Computed values

Ti2N (No. 136), sodium diffusion by exchange with a vacancy, substitutional on the Ti site, paired with V_Ti
functional: DFT-r2SCAN
μ(Na) at the transition state: 0.01 μB
saddle-point relaxation volume: 2.3 Å^3
nearest sodium-nitrogen distance at the transition state: 2.16 angstrom

amorphous In-Ga-Zn oxide (In:Ga:Zn = 1:4:1), In atom (bonded to 5 O; to 6 O without the defect; 2.72 Å from the defect) at an O vacancy holding two H (charge +2; as one H on metal and a hydroxyl; the missing O was bonded to 1 In, 1 Ga and 1 Zn; nearest metals Ga at 2.1 Å, Zn at 2.2 Å, In at 2.7 Å, Ga at 2.8 Å and Zn at 3.1 Å)
functional: HSE06 on r2SCAN geometries
remark: such values missed their lab check, which had only other elements; a learned potential made the glass
¹¹⁵In NQCC (C_Q): 217 MHz

scission of surface-bound Ru(C2H4)Cl(CO)3 into surface-bound RuCl(CO)3 and C2H4 on the Al/Ru termination of RuAl(110)
functional: optB88-vdW//rev-vdW-DF2
remark: the same calculation in rev-vdW-DF2 missed its lab check; a ligand is bound by another atom than usual; no saddle was found on the path
forward barrier on the proposed reaction coordinate, measured from the adsorbed reactant: 1.08 eV

MFM capacitor at 0 V (ferroelectric: tetragonal P4mm PbTiO3 (001), both electrodes: Au (001)), TiO2-terminated, 17 cation planes thick, fcc Au electrodes lattice-matched to the film, sharp monodomain model, cation planes numbered from the interface P points away from
functional: r2SCAN+rVV10
remark: not checked against measurements; the electrode is strained by up to 5.7%
mean cation Bader charge q_Bader in cation plane 13: 2.31 e
mean cation Bader charge q_Bader in cation plane 14: 1.43 e
mean cation Bader charge q_Bader in cation plane 15: 2.31 e
mean cation Bader charge q_Bader in cation plane 16: 1.44 e
mean cation Bader charge q_Bader in cation plane 17: 2.19 e

bare α-quartz SiO2(0001), closed by siloxane bridges, one impact of a neutral 25 eV Ar atom, incident along the normal, aimed at a point 0.1 Å from the highest Si atom, on a line that passes 1.57 Å from O at the top and 1.51 Å from O 0.1 Å below the top, slab at 0 K
functional: r2SCAN molecular dynamics
remark: one trajectory, not a mean
kinetic energy of the retained atoms at the end of the 537 fs run: 3.06 eV
potential-energy increase ΔE_p in the final frame, at 537 fs: 2.67 eV
energy dissipated by the damping representing the surrounding solid by the end of the 537 fs run: 16.78 eV

MgO (No. 225), nearest-neighbor Ti_Mg–B_Mg pair, charge 0, spin 3/2, about C1 symmetry, nucleus: O with 1 B at 1.54 Å and 5 Mg at 2.08 to 2.33 Å, 4.44 Å from the atom with the most spin
functional: DD-PBE0 on HSE06 geometries
remark: a state with opposed spins is lower; the ground state is unsure
¹⁷O A_iso: -20.8 MHz
A_dip(¹⁷O) (A∥ = A_iso + 2A_dip): -2.11 MHz
nuclear quadrupole coupling constant of ¹⁷O: -4.20 MHz
spin density integrated over the atom's Voronoi cell: 0.045 electrons

bare C54-TiSi2(001), surface Ti atom (bonded to 8 Si, and to Cl of the adsorbate; 0.1 Å above the adsorbate-free surface's top heavy atom) beside reacted SiH3Cl (split into SiH3 (on Si and Ti) and Cl (on Ti)), coverage 0.64 per nm²
functional: r2SCAN+rVV10
remark: the thin slab distorts; the surface is metastable, as it has a lower form; other products may be lower
minimum Ti–Si bond length: 2.62 angstrom
maximum Ti–Si bond length: 2.83 angstrom
Ti–Cl bond length to the adsorbate: 2.27 angstrom

H_i in low-density a-InGaZnO4 (ρ = 5.24 g/cm³), structure 2, 168 atoms per cell
functional: r2SCAN + transition-state theory
remark: a learned potential made the glass; the activation energy is too high, to judge by measurements
log10(D [cm²/s]) (q = +1, T = 100 °C): -14.2
log10(D [cm²/s]) (q = +1, T = 200 °C): -11.8
log10(D [cm²/s]) (q = +1, T = 300 °C): -10.3
log10(D [cm²/s]) (q = +1, T = 400 °C): -9.2

reaction of WOF4(g) with 3 HCOOH(g) to give W(s), 3 CO2(g), H2O(g) and 4 HF(g)
functional: rev-vdW-DF2
remark: this method missed its lab check, putting depositions too far uphill
ΔE_elec of reaction: 2.13 eV
free energy of reaction, ΔG_r, at 200 °C and a partial pressure of 1 bar for each gas: -0.43 eV
free energy of reaction, ΔG_r, at 300 °C and a partial pressure of 1 bar for each gas: -0.94 eV
free energy of reaction, ΔG_r, at 400 °C and a partial pressure of 1 bar for each gas: -1.44 eV

PtAl2 (No. 225), point defect Li_Al
functional: DFT-r2SCAN
q_Bader(Li): 0.86 e
Li magnetic moment: 0 μB
relaxation volume: -0.3 Å^3
minimum Li-Pt distance: 2.61 angstrom
minimum Li-Al distance: 2.94 angstrom

non-crystalline In-Ga oxide of metal composition In:Ga = 1:1, Ga atom (with a share of the trapped electrons; neighbours O at 1.88, 1.90 and 1.94 Å; nearest metal In at 2.86 Å; 1.31 Å from the defect) at an O vacancy (charge 0; the missing O was bonded to 2 In and 2 Ga; nearest metals Ga at 1.3 Å, In at 1.9 Å, In at 2.2 Å, Ga at 2.6 Å and Ga at 3.6 Å)
functional: DFT-r2SCAN
remark: a learned potential made the glass
defect-induced increase in the s-electron population of the atom's sphere: 0.11

zinc blende GaN co-doped with 25% Ca and 25% Sn on the cation sites, unstressed, disorder represented by a single Ga24Ca12Sn12N48 quasirandom cell
functional: r2SCAN+rVV10
effective coordination number of N: 3.5
mean bond length around N: 2.029 angstrom

an extra S atom in amorphous Ti37Al27C36, in one cell, at the highest saddle of the easiest endless path, with nearby atoms Al 2.39, Al 2.41, Ti 2.45, Ti 2.45, Ti 2.55, Al 2.74 Å away, without zero-point energy
functional: DFT-r2SCAN
remark: not checked against measurements; a most stable site has a host atom moved to another place, and a lower one may have been missed; for H in metallic glasses such barriers are mostly above the measured ones; a learned potential made the glass
E_a for diffusion: 1.87 eV

non-crystalline In-Zn oxide of metal composition In:Zn = 1:1, 36 In atoms, quenched, defect-free, sample ID 6
functional: DFT-r2SCAN
remark: such values missed their lab check, which had only other elements; a learned potential made the glass
overall mean magnitude of the ¹¹⁵In NMR quadrupolar coupling C_Q: 206 MHz
mean indium-115 quadrupolar coupling magnitude C_Q for the 15 atoms with 5 oxygen nearest neighbours: 240 MHz
mean indium-115 quadrupolar coupling magnitude C_Q for the 19 atoms with 6 oxygen nearest neighbours: 166 MHz

amorphous In-Zn oxide (In:Zn = 2:1), O atom (neighbours In at 2.10 Å (which has 5 O), In at 2.15 Å (3 O), In at 2.20 Å (6 O); 3.15 Å from the defect) at an O vacancy (charge 0; the missing O was bonded to 3 In; nearest metals In at 1.6 Å, In at 2.0 Å, In at 2.4 Å, Zn at 3.1 Å and In at 3.5 Å)
functional: r2SCAN with a full core hole
remark: such values missed their lab check; a learned potential made the glass
O K-edge XAS onset shift vs. the same atom in the defect-free structure: -0.19 eV
O K-edge absorption centroid shift relative to the same atom without the defect: -0.23 eV

sphalerite ZnSe, point defect Ti_Zn, ground-state configuration in each charge state
functional: DD-r2SCAN
remark: not checked against measurements
isotropic elastic dipole in charge state +2 with the Fermi level at the VBM (positive for lattice expansion): 6.0 eV

bond scission in Ta(CH3OH)(CH3O)4N* to give Ta(CH3O)4N* and CH3OH* on the N-terminated ε-TaN(10-11) slab
functional: harmonic transition-state theory on rev-vdW-DF2
remark: this method missed its lab check on barriers; the barrier may be far too high, as the path may not begin at the reactant's lowest pose
log10 of the forward rate constant in s⁻¹ at 200 °C: 10.2
log10 of the forward rate constant in s⁻¹ at 300 °C: 10.9
log10 of the forward rate constant in s⁻¹ at 400 °C: 11.4
log10 of the reverse rate constant in s⁻¹ at 300 °C, per site at unit coverages: -0.3

Si(100)-(2×1) surface made up of H–Si–Si–OH dimers with all OH groups on one side of the row, band of the Si-O stretch of O bonded to Hf and Si (mixed with the antisymmetric Hf-O stretch of O bonded to Hf and Si; the lower in wavenumber of 2 such; one mode per cell) at the reacting site after the step O-H* + O-HfCl3* → (O)2HfCl2* + HCl (earlier: HfCl4 binds at O-H and loses Cl as HCl), lateral cell size 1.2 nm²
functional: rev-vdW-DF2
remark: the product may have lower forms
harmonic vibrational frequency: 794 cm^-1

amorphous Ga-Zn oxide (Ga:Zn = 5:1), O atom (bonded to 3 Ga at 1.86 to 1.90 Å), defect-free, quenched sample 8
functional: HSE06 on r2SCAN geometries
remark: such values missed their lab check; a learned potential made the glass
¹⁷O quadrupole coupling C_Q (eQV_zz/h): 5.94 MHz

IrAl (No. 221), Mg randomly substituted for Al, defect-to-lattice-site ratio 6.1:100, corresponding to 12% of the aluminum positions
functional: DFT-PBEsol
root mean square deviation (RMSD) of atomic positions from the lattice sites: 0.03 angstrom
maximum principal strain across cells, referenced to the volume-matched perfect crystal, with an uncertainty of up to 2 percentage points: 0.1 %

reaction H2* + Cl* → HCl* + H* on Si-terminated TaSi2(10-12) precovered with 9.2 Cl per nm², simulation cell of 1.53 nm² in the surface plane
functional: harmonic transition-state theory on optB88-vdW//rev-vdW-DF2
remark: the same calculation in rev-vdW-DF2 missed its lab check on clean surfaces' barriers; the surface itself rearranges; the layer rearranges into a lower form than its reference; the layer rearranges into a higher form than its reference, and a lower one may exist; an adsorbed state may be short-lived; the layer has a lower arrangement that the search missed; may include a further rebuilding of the surface; the layer is metastable
common logarithm of the rate constant of the forward reaction in s⁻¹ per site, at 200 °C and unit coverages: -4.5
common logarithm of the rate constant of the forward reaction in s⁻¹ per site, at 300 °C and unit coverages: -2.1
common logarithm of the rate constant of the forward reaction in s⁻¹ per site, at 400 °C and unit coverages: -0.4

BF adsorbed on the Ir(100) surface
functional: rev-vdW-DF2
net QTAIM charge on the adsorbate: 0.11 e
work function shift on adsorption at 1 adsorbate per 1.19 nm²: 0.20 eV
largest harmonic frequency of the adsorbed species: 1189 cm^-1

MoSi2, large monolayer-high island on the (110) surface, C11b, no reconstruction, 2D Wulff shape at T = 0 K from [1-10], [1-11], [3-31] and [001] steps
functional: r2SCAN+rVV10 on rescaled PBEsol geometries
remark: this method missed its lab check; not converged with the slab's thickness or the k-mesh
island width ratio w_max/w_min: 2.04
fraction of the island perimeter made up of steps along [1-10]: 56 %
fraction of the island perimeter made up of steps along [1-11]: 44 %
fraction of the island perimeter made up of steps along [3-31]: 0.0 %
fraction of the island perimeter made up of steps along [001]: 0.0 %

θ-Al2O3, nearest-neighbor H_i–Si_Al pair, charge +1, spin 1/2, on the Al site with 4 O at a mean 1.77 Å, about C1 symmetry, nucleus: O with 1 Si at 1.66 Å and 2 Al at 1.91 to 1.96 Å, 2.16 Å from the atom with the most spin
functional: DD-PBE0 on HSE06 geometries
remark: this charge is never the stable one; the sign means little, as η is near 1
nuclear quadrupole coupling constant of ¹⁷O: -4.04 MHz